PBEsol+D3(BJ) predicts that a neutral In vacancy (site 2 of 3) in In3GaP4 [I212121] (32-atom cell) (remark: doubtful) has a net magnetic moment of the simulation cell (spin only) of 0.451 μ_B and a highest spin magnetic moment among all atomic sites of 0.090 μ_B.
rVV10 predicts that an Ag dopant on a Zn site (site 3 of 3) in Zn$_3$Mo$_2$O$_9$ [P2$_1$/m] (substitution level 1/6) has a net magnetic moment of the simulation cell (spin only) of 1.001 μ_B and a highest spin magnetic moment among all atomic sites of 0.449 μ_B.
r²SCAN predicts that an Au dopant on a Zn site in zinc-blende ZnS (3.7% Au doping) has a net magnetic moment of the simulation cell (spin only) of 1 μ_B and a highest spin magnetic moment among all atomic sites of 0.232 μ_B.
GGA-PBEsol predicts that a neutral W-on-Hf antisite in Hf$_2$WIrO$_8$ [Cmmm] (periodic cell with 24 atoms) (remark: doubtful: the moment doesn't fit the electron count, so bands are partly filled on this k-mesh) has a net magnetic moment of the simulation cell (spin only) of 1.775 μ_B and a highest spin magnetic moment among all atomic sites of 0.606 μ_B.
r²SCAN predicts that a W dopant on a Mn site in a sheet of MgMn$_2$O$_8$ (substitution level 1/6) has a net magnetic moment of the simulation cell (spin only) of 1 μ_B.
DFT-LDA predicts that an As dopant on a S site (site 1 of 3) in LiBa$_2$GaS$_4$ [P2$_1$/m] (substitution level 1/16) has a net magnetic moment of the simulation cell (spin only) of 0.999 μ_B and a highest spin magnetic moment among all atomic sites of 0.308 μ_B.
r²SCANh gives a neutral vacancy on the O sublattice in CoCNO$_2$H$_5$Cl$_2$ [C2/c] (periodic cell with 48 atoms) a net magnetic moment of the simulation cell (spin only) of 10 μ_B and a highest spin magnetic moment among all atomic sites of 2.707 μ_B.
DFT-LDA predicts that O substituting for F (site 4 of 5) in NaZr2VF11 [C2/m] (1 in 22) has a net magnetic moment of the simulation cell (spin only) of 5 μ_B and a highest spin magnetic moment among all atomic sites of 2.285 μ_B.
PBEsol+SOC predicts that a Mn dopant on a Mg site in MgCN$_2$ [R-3m] (substitution level 1/8) has a net magnetic moment of the simulation cell (spin only) of 5.001 μ_B, a highest spin magnetic moment among all atomic sites of 4.349 μ_B and a largest single-atom μ$_{orb}$ (magnitude) of 0.000 μ_B.
DFT-LDA gives a Ge dopant on a Sb site in Cs$_2$LiSb [Cmcm] (substitution level 1/8) a net magnetic moment of the simulation cell (spin only) of 1 μ_B and a highest spin magnetic moment among all atomic sites of 0.608 μ_B.
r²SCAN+D3(BJ) predicts that C substituting for N (site 2 of 3) in YWN3 [Pm] (1 in 21) has a net magnetic moment of the simulation cell (spin only) of 1 μ_B and a highest spin magnetic moment among all atomic sites of 0.361 μ_B.
AM05 predicts that S substituting for N in H6AsNO4 [I-42d] (1 in 4) has a net magnetic moment of the simulation cell (spin only) of 1 μ_B.